First-principles data

| Formula | Space group | System | Theory | Remark | Result |
|---|---|---|---|---|---|
| CsK4CuBi2 | R-3m | - | PBEsol | - | hole effective mass (harmonic mean over directions) 0.572 m_0; C11 29.65 GPa; C12 10.72 GPa; C13 5.41 GPa; C33 32.99 GPa; C44 -0.43 GPa |
| Zn3Al3AsP2S3 | Cm | - | mTASK | - | hole effective mass (harmonic mean over directions) 0.401 m_0 |
| RbLi2AcBiSb | #12 | - | r²SCAN+D3(BJ) | - | hole effective mass (harmonic mean over directions) 0.277 m_0; enthalpy of mixing ΔH_mix from the P-3m1 end members RbLi2AcBi2 and RbLi2AcSb2 0.669 meV per atom |
| silver tantalum niobium oxide (Ag4TaNb3O12) | #229 | - | r²SCAN+rVV10 | - | hole effective mass (harmonic mean over directions) 1.566 m_0 |
| scandium gallium chromium oxide (ScGa2CrO6) | #146 | - | mBJ | doubtful | hole effective mass (harmonic mean over directions) 3.930 m_0 |
| Tl3SeF | #11 | - | r2SCAN | - | hole effective mass (harmonic mean over directions) 0.554 m_0 |
| CsInBr2 | C2/c | - | r2SCAN | - | hole effective mass (harmonic mean over directions) 0.708 m_0 |
| thallium rhenium bromide (Tl2ReBr6) | #12 | two-dimensional crystal, 1 monolayer | r²SCAN+rVV10 | not the ground state | hole effective mass (harmonic mean over directions) 1.519 m_0; maximum spin magnetic moment on a single atom 2.158 μB |